DFT results

| Crystal | System | Method | Remark | Stable charge with the Fermi level at the VBM of GaN [e] | Stable charge with the Fermi level at the CBM of GaN [e] |
|---|---|---|---|---|---|
| near-interface Ga dangling bond with three N back-bonds at SiO2 on both polar faces of GaN | at a depth of 0.7 Å in GaN, measured from interface 1 between its Ga face (0001) and SiO2 | TASK | one site in one model; shallow levels aren't counted | 1 | 0.00 |
| single nitrogen vacancy near the interface of fully strained Al0.5Ga0.5N on (0001)-oriented GaN | 1.0 Å into Al0.5Ga0.5N from interface 1, Ga-face GaN (0001) / Al0.5Ga0.5N, mixed 1 Al, 3 Ga coordination | HISS | one site in one model; shallow levels aren't counted | 3 | -1 |
| near-interface Ga dangling bond with three N back-bonds at Si3N4 on both polar faces of GaN | at a depth of 0.6 Å in GaN, measured from interface 1 between its Ga face (0001) and Si3N4 | r²SCAN | one site in one model; shallow levels aren't counted; the defect moves or rebonds away from this site | 1 | -1 |
| interstitial H near the interface of pseudomorphic Al0.25Ga0.75N on GaN(0001) | 2.5 Å into the Al0.25Ga0.75N from interface 1, the Ga face, (0001), of GaN against Al0.25Ga0.75N, bonded to 1 Ga + 1 N at charge +1, bonded to 1 Al + 2 Ga at charge -1 | TASK | one site in one model; shallow levels aren't counted; its depth differs with its charge | 1 | -1 |
| missing O atom near the interface of an Al2O3 film on GaN(0001) | 1.7 Å into amorphous Al2O3 from interface 2 (N face, (000-1), of GaN), site bonded to 3 Al | r²SCAN | one site in one model; shallow levels aren't counted; the defect moves or rebonds away from this site; a lower structure may be missing | 2 | 0.00 |